When the reaction O-Mo(NtBu)2(NMe2)* + H2O → O-Mo(NtBu)(NHtBu)(NMe2)(OH)* (addition across a double bond; following O-H* + Mo(NtBu)2(NMe2)2 → O-Mo(NtBu)2(NMe2)* + HNMe2; the grafted Mo is bonded to one O of the surface) on α-cristobalite SiO2(101) terminated by 4.9 non-geminal single silanol groups per nm² (in-plane supercell area 1.63 nm²) is calculated with rev-vdW-DF2//r2SCAN+rVV10 (remark: not checked against measurements), the energy of adsorption before reaction, with negative values for bound states is -0.17 eV, the energy of the product relative to the separated reactants is 0.07 eV and the E_rxn at the most stable site found (product vs. separated reactants) is -0.31 eV.
We ran rev-vdW-DF2//r2SCAN+rVV10 on the reaction SnH4(g) + H* → SnH3* + H2(g) (exchange with a surface group; the molecule's Sn atom gives one of its own H atoms to the leaving group, and takes the surface's) at a surface Si atom on H-covered Si(001)-2×1 (2.36 nm² cell) (remark: not checked against measurements) and found that its energy of adsorption before reaction, with negative values for bound states is -0.22 eV, its reaction energy from separated reactants to separated products is -0.51 eV, its reaction energy from separated reactants to adsorbed products, before desorption is -0.54 eV and its energy required to desorb the gaseous product is 0.04 eV.